Y(C2H5O7P2)(OH)(H2O)6⁻ (aq), dodecahedral, singlet, ligand bound by 1 phosphoryl O, protonated at alcohol O and phosphoryl O; ligand, in any protonation state: 1-hydroxyethane-1,1-diphosphonate
functional: B3LYP-D4/C-PCM with 12 explicit outer waters
d_av(Y–O_phosphoryl): 2.221 angstrom
average yttrium–hydroxide bond distance: 2.270 angstrom
mean Y–O(aqua) distance: 2.462 angstrom
number of solute–outer water hydrogen bonds with the solute as donor: 6
H-bond count with outer waters (solute as acceptor): 12